Computed values

r2SCAN run on Ta5Sc3B18 (space group R32) finished: heat of formation = -0.80 eV atom⁻¹
Boltzmann equation in the hybrid HSE06 run on AlTaOs2 (space group Fm-3m), temperature: 300 finished: average lattice thermal conductivity at room temperature from the Boltzmann transport equation (HSE06) = 48.36 W/m-K, lowest directional lattice thermal conductivity at room temperature from the Boltzmann transport equation with HSE06 = 48.36 W/m-K, max-to-min anisotropy ratio of the phonon thermal conductivity at room temperature from HSE06 BTE calculations = 1.00, average phonon linewidth-to-frequency ratio at room temperature from the Boltzmann transport equation with HSE06 = 0.26 %, relative weight of the Wigner coherence term in κ_lat at room temperature (BTE with the HSE06 hybrid functional) = 0.35 %